{"compound": "zincite (zinc oxide)", "system": "zinc vacancy next to zinc-site gallium, in its lowest form at each charge", "method": "HSEsol", "remark": "not checked against measurements", "minimum principal component of the elastic dipole tensor for q = 0 (positive = expansive) [eV]": 0.3, "middle principal value of the elastic dipole tensor P_ij at q = 0 (positive = expands the crystal) [eV]": 0.8, "P_1 in the 0 charge state (elastic dipole principal values ordered P_1 ≥ P_2 ≥ P_3, positive for dilatation of the crystal) [eV]": 1.5}
{"compound": "α-quartz SiO2", "space_group": "P3221", "system": "Ga on Si's site next to S on O's site, in its lowest form at each charge", "method": "HSE06 hybrid DFT", "remark": "the supercell may bias an open shell's anisotropy; not checked against measurements", "minimum principal component of the elastic dipole tensor for q = 0 (positive = expansive) [eV]": 1.1, "middle principal value of the elastic dipole tensor P_ij at q = 0 (positive = expands the crystal) [eV]": 3.7, "P_1 in the 0 charge state (elastic dipole principal values ordered P_1 ≥ P_2 ≥ P_3, positive for dilatation of the crystal) [eV]": 8.9}
{"compound": "4H-silicon carbide", "system": "silicon-site vanadium next to silicon-site beryllium, in its lowest form at each charge", "method": "DD-r2SCAN", "remark": "not checked against measurements", "lowest principal value of the force dipole tensor at defect charge q = -1, Fermi level at the top of the valence band (positive when it dilates the crystal) [eV]": -0.8, "elastic dipole tensor, middle principal component, q = -1, E_F at VBM, positive if the defect expands the lattice [eV]": 1.7, "largest principal elastic dipole component, q = -1, Fermi level referenced to and set at the VBM (positive sign for lattice dilation) [eV]": 3.7}
{"compound": "monoclinic hafnium oxide", "system": "hafnium-site tungsten next to oxygen-site sulfur, in its lowest form at each charge", "method": "DD-r2SCAN", "remark": "not checked against measurements", "lowest principal value of the force dipole tensor at defect charge q = +2, Fermi level at the top of the valence band (positive when it dilates the crystal) [eV]": -9.0, "elastic dipole tensor, middle principal component, q = +2, E_F at VBM, positive if the defect expands the lattice [eV]": -0.8, "largest principal elastic dipole component, q = +2, Fermi level referenced to and set at the VBM (positive sign for lattice dilation) [eV]": 15.5}
{"compound": "beta-gallium oxide", "space_group": "C2/m, no. 12", "system": "gallium-site zinc next to oxygen-site carbon, in its lowest form at each charge", "method": "DD-r2SCAN", "remark": "not checked against measurements", "lowest principal value of the force dipole tensor at defect charge q = +3, Fermi level at the top of the valence band (positive when it dilates the crystal) [eV]": 3.5, "elastic dipole tensor, middle principal component, q = +3, E_F at VBM, positive if the defect expands the lattice [eV]": 10.2, "largest principal elastic dipole component, q = +3, Fermi level referenced to and set at the VBM (positive sign for lattice dilation) [eV]": 14.4}
{"compound": "anatase titanium dioxide", "system": "titanium-site yttrium next to oxygen-site fluorine, in its lowest form at each charge", "method": "HSE06 hybrid DFT", "remark": "not checked against measurements", "minimum principal component of the elastic dipole tensor for q = 0 (positive = expansive) [eV]": 18.0, "middle principal value of the elastic dipole tensor P_ij at q = 0 (positive = expands the crystal) [eV]": 19.8, "P_1 in the 0 charge state (elastic dipole principal values ordered P_1 ≥ P_2 ≥ P_3, positive for dilatation of the crystal) [eV]": 26.6}
{"compound": "C", "space_group": "Fd-3m", "system": "Mg on C's site next to a vacancy of C, in its lowest form at each charge", "method": "DD-r2SCAN", "lowest principal value of the force dipole tensor at defect charge q = -2, Fermi level at the top of the valence band (positive when it dilates the crystal) [eV]": 0.9, "elastic dipole tensor, middle principal component, q = -2, E_F at VBM, positive if the defect expands the lattice [eV]": 27.6, "largest principal elastic dipole component, q = -2, Fermi level referenced to and set at the VBM (positive sign for lattice dilation) [eV]": 27.6}
{"compound": "rutile SnO2", "space_group": "P42/mnm", "system": "Fe on Sn's site, in its lowest form at each charge", "method": "r2SCAN meta-GGA", "remark": "the supercell may bias an open shell's anisotropy; not checked against measurements", "lowest principal value of the force dipole tensor at defect charge q = -1, Fermi level at the top of the valence band (positive when it dilates the crystal) [eV]": -4.8, "elastic dipole tensor, middle principal component, q = -1, E_F at VBM, positive if the defect expands the lattice [eV]": -3.2, "largest principal elastic dipole component, q = -1, Fermi level referenced to and set at the VBM (positive sign for lattice dilation) [eV]": -1.0}
{"compound": "c-silicon", "system": "substitutional tin next to substitutional gallium, in its lowest form at each charge", "method": "DD-r2SCAN", "lowest principal value of the force dipole tensor at defect charge q = +1, Fermi level at the top of the valence band (positive when it dilates the crystal) [eV]": -1.2, "elastic dipole tensor, middle principal component, q = +1, E_F at VBM, positive if the defect expands the lattice [eV]": 14.1, "largest principal elastic dipole component, q = +1, Fermi level referenced to and set at the VBM (positive sign for lattice dilation) [eV]": 14.1}
{"compound": "ZB gallium arsenide", "system": "carbon interstitial, in its lowest form at each charge", "method": "HSE06 hybrid DFT", "lowest principal value of the force dipole tensor at defect charge q = +1, Fermi level at the top of the valence band (positive when it dilates the crystal) [eV]": -2.5, "elastic dipole tensor, middle principal component, q = +1, E_F at VBM, positive if the defect expands the lattice [eV]": 7.5, "largest principal elastic dipole component, q = +1, Fermi level referenced to and set at the VBM (positive sign for lattice dilation) [eV]": 15.2}
{"compound": "HfZrO4", "space_group": "Pc", "system": "Ga on Hf's site next to interstitial H, an ordered alloy, in its lowest form at each charge", "method": "DD-r2SCAN", "remark": "not checked against measurements", "lowest principal value of the force dipole tensor at defect charge q = -2, Fermi level at the top of the valence band (positive when it dilates the crystal) [eV]": -0.1, "elastic dipole tensor, middle principal component, q = -2, E_F at VBM, positive if the defect expands the lattice [eV]": 5.0, "largest principal elastic dipole component, q = -2, Fermi level referenced to and set at the VBM (positive sign for lattice dilation) [eV]": 9.1}
{"compound": "alpha-quartz germanium dioxide", "space_group": "P3121, no. 152", "system": "oxygen vacancy next to germanium-site yttrium, in its lowest form at each charge", "method": "r2SCAN meta-GGA", "remark": "not checked against measurements", "lowest principal value of the force dipole tensor at defect charge q = +1, Fermi level at the top of the valence band (positive when it dilates the crystal) [eV]": -3.0, "elastic dipole tensor, middle principal component, q = +1, E_F at VBM, positive if the defect expands the lattice [eV]": -1.2, "largest principal elastic dipole component, q = +1, Fermi level referenced to and set at the VBM (positive sign for lattice dilation) [eV]": 2.7}